First-principles data

Crystal  Symmetry  System  Method  Remark  Result  experiment
3R-tungsten disulfide  R3m, No. 160  -  PBE+D3(BJ)  -  lattice constant a 3.157 Å; lattice constant c 18.12 Å  a = 3.16, c = 18.45 Å (3R)
LaLu5Sc2O12  Cm, No. 8  -  r2SCAN meta-GGA  -  density 8.024 g/cm³; mean distance to the nearest neighbour 2.130 Å; lattice constant a 11.01 Å; lattice constant b 8.799 Å; lattice constant c 5.538 Å; β of the conventional cell 90.08 °  -
In5N2As3  R3m, No. 160  -  PET-OMAD-S (machine-learned potential)  without LO-TO splitting  highest zone-center phonon 494 cm⁻¹  -
NbSn3S8  P-3m1, No. 164  2D slab, 1 layer thick  PBE+D3(BJ)  -  work function 5.82 eV  -
VCoSi  F-43m, No. 216  -  r2SCAN meta-GGA  -  theoretical band gap 0.80 eV  -
Nb2WMoS8  Pmm2, No. 25  -  DFT-LDA  -  density of states within about 0.4 eV of the Fermi level 0.435 states/eV per atom  -
Ga3AsSb2(100)  I-4m2, No. 119  6.3-Å-thick slab  r2SCAN meta-GGA  -  surface energy 0.62 J/m²  -
ZrTiS2Se2  P-3m1, No. 164  neutral vacant Se site, 24-atom supercell  PBE+D3(BJ)  -  mean outward shift of the defect site's first shell of neighbours 0.191 Å; largest shift of a host atom 0.199 Å  -
NaSbO2  C2/c  (001) surface, 8.7 Å film  MACE-MPA-0+D3(BJ) (machine-learned potential)  -  surface energy 0.64 J/m²  -
NbMoSe3Te  P3m1, No. 156  neutral vacant Se site (site 2 of 3), pure-element reservoirs, 24-atom supercell  r2SCAN+rVV10  doubtful: it includes the strain energy of another functional's geometry  formation energy 2.52 eV  -
CoAuGeSi(100)  Pmn2_1, No. 31  7.1-Å-thick slab  DFT (PBE)  doubtful: it includes the strain energy of another functional's geometry  surface energy 1.01 J/m²  -
Pb2SeS  P4/mmm, No. 123  -  PET-OMat-S (machine-learned potential)  -  elastic Debye temperature 194.7 K  -